monoclinic CdSbI (#11) by r²SCAN+D3(BJ) -> effective mass of electrons 0.17 m₀
alpha-MgCl2 (R-3m), sheet, 1 layer by DFT-LDA -> effective mass of electrons 0.38 m₀
rhombohedral YNa3Cl6 (#148) by DFT (PBEsol) (remark: doubtful) -> effective mass of electrons 2.60 m₀
Li2RaGeTe3Se (Cm) by DFT (PBEsol) -> effective mass of electrons 0.32 m₀
Ga4B2N4AsP (Cm) by DFT (PBEsol) (remark: doubtful) -> effective mass of electrons 0.21 m₀
orthorhombic Bi2Se2ICl (#31) by r2SCAN meta-GGA -> effective mass of electrons 0.46 m₀
cubic Rh4Sc3YTe4 (#215) by r2SCAN meta-GGA -> effective mass of electrons 0.38 m₀
monoclinic Cd4TeSe2S (#8) by HSE06 hybrid DFT -> effective mass of electrons 0.12 m₀
monoclinic TaInOBr4 (#5), freestanding sheet, 1L by r²SCAN+rVV10 -> effective mass of electrons 0.53 m₀
triclinic ZnMgHg2Cd4Te8 (#1) by r2SCAN meta-GGA -> effective mass of electrons 0.08 m₀
triclinic RaI4 (#2) by r2SCAN meta-GGA (remark: doubtful) -> effective mass of electrons 0.92 m₀
trigonal TlHgRbCl6 (#149) by r2SCAN meta-GGA -> effective mass of electrons 0.89 m₀
monoclinic ZnTlCl3 (#12) by HSE06 hybrid DFT -> effective mass of electrons 0.63 m₀
Mo2S3Te (C2/m), sheet, 2 layers by DFT-LDA (remark: doubtful) -> effective mass of electrons 0.65 m₀
AgZn2AlSe4 (Fmm2) by r2SCAN meta-GGA -> effective mass of electrons 0.14 m₀
Bi2SSeTe (P21/m) by rev-vdW-DF2 (remark: doubtful: the gap is so narrow that the bands may be inverted) -> effective mass of electrons 0.13 m₀
monoclinic LaNa2SbTe4 (#10) by TASK (remark: doubtful) -> effective mass of electrons 0.30 m₀
tetragonal ordered Ba0.25Ca0.75Se (#123) by EV93 (remark: doubtful) -> effective mass of electrons 0.46 m₀
monoclinic Al4SeS3Te2 (#8) by r2SCAN meta-GGA (remark: doubtful) -> effective mass of electrons 0.50 m₀
tetragonal CdFrP (#129) by HSEsol+SOC -> effective mass of electrons 0.10 m₀
monoclinic GaAl2InP3Sb (#6) by HSE06 hybrid DFT -> effective mass of electrons 0.17 m₀
BeCdSe2 (Pmn21) by mTASK -> effective mass of electrons 0.24 m₀
trigonal GaNiTlF6 (#149) by r²SCAN+rVV10 -> effective mass of electrons 3.91 m₀
triclinic ordered PtSe0.125S0.875 (#1) by HLE17 -> effective mass of electrons 0.53 m₀
triclinic Ga3AlP4S12Se4 (#1) by DFT (PBEsol) -> effective mass of electrons 0.76 m₀
monoclinic Pb5Ba3Si4O16 (#6) by r2SCAN meta-GGA -> effective mass of electrons 1.11 m₀
monoclinic ordered HgSe0.5S0.5 (#11) by DFT-LDA -> effective mass of electrons 0.34 m₀
rhombohedral LaY6SbO12 (#148) by TM -> effective mass of electrons 1.24 m₀
triclinic Be4Si4SbNAs6 (#1) by MS-PBEl (remark: doubtful: the gap is so narrow that the bands may be inverted) -> effective mass of electrons 0.27 m₀
CaZrO3 (Cmcm) by r2SCAN meta-GGA -> effective mass of electrons 0.81 m₀
monoclinic ScAlNa2TeSe3 (#12) by HSE06 hybrid DFT -> effective mass of electrons 0.36 m₀
Cd2HfSnO6 (P21/c) by DFT (PBEsol) -> effective mass of electrons 0.25 m₀